First-principles data

compound, space group, method, remark, CuS2–CuSe2 mixing energy (Pnnm endmembers as reference) [meV atom⁻¹]
orthorhombic CuSeS, "Pmn21, no. 31", PBE+D3(BJ), doubtful: it includes the strain energy of another functional's geometry, 13.80